Computed values

According to PBEsol, tetragonal HfTi2Pt4As4 (I-42m) has a lowest optical phonon at the zone centre (negative if imaginary) of 85.89 cm⁻¹.

At the r2SCAN level, PbZn3Te4 (P-43m) shows a lowest optical phonon at the zone centre (negative if imaginary) of 34.89 cm⁻¹.

According to HSE06, delta′-NbN (P63/mmc) (+1.6% uniaxial strain along [0001]) has a lowest optical phonon at the zone centre (negative if imaginary) of 179.2 cm⁻¹.

At the r2SCAN+D3(BJ) level, trigonal ZnAl2GeO6 (P-3m1) shows a lowest optical phonon at the zone centre (negative if imaginary) of 46.05 cm⁻¹.

At the PBEsol level, tetragonal Ga2SbS4 (I4/m) (biaxial ε∥ = +2.4%, (001) plane) shows a lowest optical phonon at the zone centre (negative if imaginary) of -36.03 cm⁻¹.

At the r2SCAN level, orthorhombic Mn3Ga2Al (Cmmm) (shear strain of +4.5% between the [010] and [001] directions) shows a lowest optical phonon at the zone centre (negative if imaginary) of 154.4 cm⁻¹.

According to HSE06, tetragonal CoSn2 (I4/mcm) (+2.4% [100] uniaxial strain) has a lowest optical phonon at the zone centre (negative if imaginary) of 99.04 cm⁻¹.

According to PET-OMat-S (machine-learned potential), PtPdTe4 (P-3m1) has a lowest optical phonon at the zone centre (negative if imaginary) of 32.95 cm⁻¹.